First-principles data

LAK on r²SCAN geometries predicts that an O atom (bonded to 2 In and 1 Ga; 3.44 Å from the defect) at an O vacancy holding one H (charge -1; as H on metal; the missing O was bonded to 3 Ga; nearest metals Ga at 1.9 Å, Ga at 2.4 Å, Ga at 2.5 Å, Ga at 2.7 Å and Zn at 3.4 Å) in amorphous InGaZnO4 generated with a cooling rate of 3 K/ps (remark: such values missed their lab check; a learned potential made the glass; it may ionize in a larger cell; metals trap two of the electrons, and in HSE06 such forms are almost never as stable as charge +1) has a quadrupole coupling C_Q of ¹⁷O of -4.46 MHz.